HSE06+D3(BJ) run on ordered AlSe0.25S0.75 [P1, No. 1], constrained to the Ga4SeS3 lattice finished: computed band gap = 1.91 eV
WC run on YHfIr2 [P4/mmm] finished: computed band gap = 0.00 eV
GGA-PBEsol run on FeIrRh6 [P-3m1, No. 164] finished: computed band gap = 0.00 eV
PBEsol+DMFT run on Cd3MnPt4 [Pmmm, No. 47], constrained to the MnPt4Zn3 lattice finished: computed band gap = 0.00 eV
DD-r2SCANH run on FeN3O3Br [P63mc], at 1 GPa finished: computed band gap = 3.81 eV
r²SCAN run on Rb2VSeCl5 [I4mm] finished: computed band gap = 0.82 eV
r2SCAN+rVV10 run on InO4Ta [Cmcm, No. 63] finished: computed band gap = 3.65 eV
r2SCAN0 run on As3Ga5NP [P1, No. 1], Cm site ordering, fraction of unlike pairs = 42% finished: computed band gap = 1.49 eV
HSE run on Rb2CdPbTe4 [I-42m] finished: computed band gap = 0.75 eV
PBEsol+DMFT run on TiPtPb [F-43m], on the lattice of HfPtPb finished: computed band gap = 0.63 eV
r2SCAN+rVV10 run on Hf5PbSe8 [C2/m], -1% biaxial strain in the (100) plane finished: computed band gap = 0.00 eV
r²SCAN run on Cr3Mo5 [P4/mmm, No. 123] finished: computed band gap = 0.00 eV